Computed values

At the PBEsol level, indium on the calcium site in a sheet of CaTlBr3 (1 out of 6) shows a substitution energy E_sub of 4.4 eV. At the r2SCAN level, Sb substituting for Sn (site 2 of 4) in TaSn4S6Se4 (P3m1) (1 in 12) (remark: doubtful: it includes the strain energy of another functional's geometry) shows a substitution energy E_sub of 1.2 eV. At the r2SCAN level, germanium on the boron site in cubic AlB3N4 (P-43m) (1 out of 12) shows a substitution energy E_sub of 5.4 eV. At the OFR2 level, ruthenium on the hafnium site in tetragonal Hf2Si (dihafnium silicide) (I4/mcm) (1 out of 16) (remark: doubtful: it includes the strain energy of another functional's geometry) shows a substitution energy E_sub of 0.9 eV. At the r2SCAN level, iron on the aluminum site (site 2 of 7) in monoclinic MoAl4 (Cm) (1 out of 24) (remark: doubtful: it includes the strain energy of another functional's geometry) shows a substitution energy E_sub of 1.4 eV. According to HSE06, I substituting for Te (site 2 of 4) in CdHg2Te3 (Pmm2) (1 in 12) (remark: doubtful) has a substitution energy E_sub of 0.5 eV. At the HSE06 level, cadmium on the silver site in monoclinic AgCuAu2Sn2 (C2/m) (1 out of 6) shows a substitution energy E_sub of 0.1 eV. According to r²SCAN+rVV10, titanium on the magnesium site in cubic MgO2 (magnesium peroxide) (Pa-3) (1 out of 16) has a substitution energy E_sub of 0.5 eV. According to LDA, Bi substituting for Ca in CaZnO2 (Pnma) (1 in 8) (remark: doubtful: it includes the strain energy of another functional's geometry) has a substitution energy E_sub of 6.2 eV. According to r2SCAN, Ta substituting for Ti (site 1 of 2) in TiCo3 (C2/m) (1 in 9) (remark: doubtful) has a substitution energy E_sub of 0.4 eV. At the r2SCAN level, Cu substituting for Mn in Na2MnTiS4 (P2/m) (1 in 4) shows a substitution energy E_sub of 2.2 eV. According to N12, cadmium on the aluminum site in cubic Ta3Al2C (P4132) (1 out of 8) has a substitution energy E_sub of 1.3 eV. According to PBEsol, antimony on the selenium site (3-fold site) in tetragonal Ga2Se3 (digallium triselenide) (I41md) (1 out of 24) has a substitution energy E_sub of 1.8 eV. At the r²SCAN+D3(BJ) level, gallium on the germanium site in orthorhombic Ag2GeSiTe4 (Fmm2) (1 out of 4) shows a substitution energy E_sub of -0.4 eV. At the BLYP+D3 level, Se substituting for Sb (next to 4 Ga) in Ga3AlPSb3 (Amm2) (1 in 12) (remark: doubtful: it includes the strain energy of another functional's geometry) shows a substitution energy E_sub of -0.6 eV. At the PBEsol level, arsenic on the phosphorus site (site 2 of 4) in triclinic InAl5P4Sb2 (P1) (1 out of 12) shows a substitution energy E_sub of 0.1 eV.